C (carbon) (Fd-3m), Sc substitutional (Sc_C), charge +1, no free-carrier scattering, 1e20 defects/cm³
functional: PBEsol (partly with r²SCAN force constants) + T-matrix and Boltzmann transport
remark: the same calculation in r2SCAN missed its lab check on dopants that give free carriers; rough, as its electronic state depends on the k-points; rough, as it relaxed to another structure than r2SCAN's; that move may be an artifact of one k-point; rough, as its distortion may be an artifact of one k-point
average phonon-defect scattering rate at 4 THz due to the mass difference only: 0.40 ns⁻¹
average phonon-defect scattering rate at 6 THz due to the mass difference only: 2.8 ns⁻¹
average phonon-defect scattering rate at 8 THz due to the mass difference only: 14 ns⁻¹
average phonon-defect scattering rate at 12 THz due to the mass difference only: 260 ns⁻¹
average phonon-defect scattering rate at 16 THz due to the mass difference only: 99 ns⁻¹
average phonon-defect scattering rate at 24 THz due to the mass difference only: 73 ns⁻¹

zinc-blende silicon carbide, Si-site Cd (Cd_Si), charge -2, no free-carrier scattering, 1e20 defects/cm³
functional: PBEsol (partly with r²SCAN force constants) + T-matrix and Boltzmann transport
remark: the same calculation in r2SCAN missed its lab check on dopants that give free carriers; from a small supercell, whose images affect the defect strongly
average phonon-defect scattering rate at 2 THz due to the mass difference only: 0.89 ns⁻¹
average phonon-defect scattering rate at 3 THz due to the mass difference only: 7.3 ns⁻¹
average phonon-defect scattering rate at 4 THz due to the mass difference only: 56 ns⁻¹
average phonon-defect scattering rate at 6 THz due to the mass difference only: 260 ns⁻¹
average phonon-defect scattering rate at 8 THz due to the mass difference only: 76 ns⁻¹
average phonon-defect scattering rate at 12 THz due to the mass difference only: 61 ns⁻¹

AlN (aluminum nitride), Al-site Ba (Ba_Al), charge -1, no free-carrier scattering, 1e20 defects/cm³
functional: r²SCAN + T-matrix and Boltzmann transport
remark: this method missed its lab check on dopants that give free carriers
average phonon-defect scattering rate at 2 THz due to the mass difference only: 2.9 ns⁻¹
average phonon-defect scattering rate at 3 THz due to the mass difference only: 30 ns⁻¹
average phonon-defect scattering rate at 4 THz due to the mass difference only: 310 ns⁻¹
average phonon-defect scattering rate at 6 THz due to the mass difference only: 120 ns⁻¹
average phonon-defect scattering rate at 8 THz due to the mass difference only: 58 ns⁻¹
average phonon-defect scattering rate at 12 THz due to the mass difference only: 72 ns⁻¹

Si (silicon), I substitutional (I_Si), charge +1, no free-carrier scattering, 1e20 defects/cm³
functional: PBEsol (partly with r²SCAN force constants) + T-matrix and Boltzmann transport
remark: the same calculation in r2SCAN missed its lab check on dopants that give free carriers; rough, as its electronic state depends on the k-points
average phonon-defect scattering rate at 1 THz due to the mass difference only: 0.50 ns⁻¹
average phonon-defect scattering rate at 1.5 THz due to the mass difference only: 3.9 ns⁻¹
average phonon-defect scattering rate at 2 THz due to the mass difference only: 29 ns⁻¹
average phonon-defect scattering rate at 3 THz due to the mass difference only: 140 ns⁻¹
average phonon-defect scattering rate at 4 THz due to the mass difference only: 53 ns⁻¹
average phonon-defect scattering rate at 6 THz due to the mass difference only: 51 ns⁻¹